Calculated properties

RPBE//rev-vdW-DF2 run on bond scission of adsorbed Mo(CH2CHCHCH2) that gives Mo(CH2CHCHCH)* and H* on molybdenum (110) (remark: this method puts whole depositions too far uphill) finished: reaction energy (each species adsorbed separately) = -0.24 eV